Relaxed structures from a DFT study of the etch step (*O)2SiF2 + Cl(g) → (*O)SiClF2 + *O• (Cl• breaking the Si-O back bond, from the Si side; once the site has reacted with 1 HF) on amorphous SiO2 with 4.1 F per nm²

They can include metastable forms and reference structures, such as a clean host or a free molecule. Learned potentials proposed many of the starting structures, and made any amorphous part.

A slab (ClF7H7O54Si29, net moment 1 μB), relaxed in r2SCAN+rVV10 with the first 34 atoms held:
98
Lattice="12.0481 0 0 -0.1842 12.0409 0 0 0 25" pbc="T T F"
H 6.495 8.504 6
H 1.397 2.37 6.221
H 5.891 4.253 6.189
H 11.44 11.547 6.235
O 0.269 11.591 6.618
O 0.771 2.226 6.933
O 8.161 3.645 7.092
H 10.633 4.226 7.212
Si 6.606 3.958 7.436
Si 6.571 8.685 7.449
Si 0.771 0.764 7.654
O 7.192 10.182 7.744
H 2.94 4.14 7.884
Si 9.444 3.98 8.027
O 5.941 2.668 8.148
O 7.549 7.546 8.092
O 5.076 8.57 8.086
O 2.237 0.405 8.21
O 6.488 5.182 8.481
O 9.145 0.083 8.704
O 11.695 0.874 8.784
O 9.067 5.368 8.81
O 3.884 10.753 8.875
O 9.703 2.679 8.951
Si 7.654 6.183 8.968
Si 7.948 10.878 9.001
Si 3.326 0.06 9.347
Si 10.2 1.178 9.301
Si 4.285 9.267 9.312
O 8.806 9.659 9.647
O 2.968 8.441 9.835
O 6.863 11.426 10.101
O 5.329 9.28 10.562
O 2.308 11.819 10.685
Si 2.957 4.266 9.353
O 2.98 5.864 9.497
Si 5.347 2.511 9.639
O 4.482 1.147 9.66
O 4.329 3.702 10.006
O 1.725 3.574 10.179
O 7.335 6.468 10.525
O 6.622 2.63 10.627
Si 2.869 7.022 10.587
O 10.257 1.048 10.905
Si 9.234 9.513 11.212
O 1.453 6.799 11.347
O 10.771 9.915 11.424
O 4.166 7.04 11.571
Si 1.282 3.246 11.718
Si 7.132 11.546 11.707
O 11.717 3.084 11.768
O 9.003 8.019 11.762
O 9.041 3.154 11.889
Si 4.992 8.406 11.927
Si 10.379 2.208 12.041
Si 7.539 2.538 11.952
Si 7.68 7.111 11.959
Si 2.038 0.27 12.146
O 8.296 10.505 12.08
O 7.785 0.964 12.191
O 2.019 1.891 12.232
O 0.348 11.781 12.302
O 6.437 7.998 12.518
O 1.698 4.524 12.653
Si 11.605 10.439 12.699
O 5.874 11.282 12.707
Si 1.221 6.068 12.776
O 4.019 9.251 12.896
O 8.005 5.968 13.045
O 0.567 9.234 13.089
O 6.715 3.187 13.18
O 11.742 6.122 13.343
O 2.776 11.596 13.271
O 10.427 1.509 13.482
O 2.016 7.06 13.821
F 4.247 2.888 13.907
O 10.65 10.91 13.921
Si 3.415 10.282 13.985
Si 5.738 2.68 14.347
Si 1.263 8.441 14.324
Si 5.861 11.605 14.308
Si 10.746 0.364 14.581
Si 8.459 5.8 14.572
O 5.982 1.124 14.657
F 8.85 4.301 14.824
Cl 4.37 6.408 14.885
Si 11.319 6.55 14.866
O 9.724 6.736 14.927
O 2.355 9.468 14.916
O 4.612 10.817 14.932
F 7.188 11.041 14.958
F 0.12 0.712 15.174
O 0.063 7.911 15.286
F 7.282 6.188 15.531
F 5.998 3.513 15.641
H 8.725 11.88 15.726
O 9.691 0.394 15.783
F 11.746 5.402 15.849
